{"formula": "MnF4", "sg": "I-42d, No. 122", "case": "temperature: 300", "xc": "r2SCAN+U", "remark": "without scattering by spins", "r2SCAN+U Boltzmann-transport lattice thermal conductivity κ_l along the highest-κ direction at 300 K [W/mK]": 0.63, "average lattice thermal conductivity of the isotopically pure crystal at 300 K (BTE, r2SCAN+U) [W/mK]": 0.52, "BTE-calculated LTC along the a axis at 300 K using r2SCAN+U [W/mK]": 0.47, "κ_lat,b (300 K, BTE, r²SCAN+U) [W/mK]": 0.47, "κ_L along c at 300 K (r2SCAN+U, phonon BTE) [W/mK]": 0.63}